Task: estimate the r2SCAN result for Sc3Ni3LiZn2Al3 in Imm2.
Answer: mean distance from Li to its 8 nearest neighbours 2.648 Å

Q: What does PBEsol give for LiCa4Sc3 in Cmmm?
A: The mean distance from Li to its 8 nearest neighbours is 3.372 Å.